Simulation summary

Ti2TaMoRh2 (P4mm) by HSE12s → atomic volume 15.6 Å³ per atom
Ga5C3N (P6_3mc) by DFT (r2SCAN) → ρ 6.018 g/cc, average nearest-neighbor distance ⟨d_NN⟩ 1.972 angstrom, lattice parameter a 3.338 angstrom, unit-cell edge length c 22.80 angstrom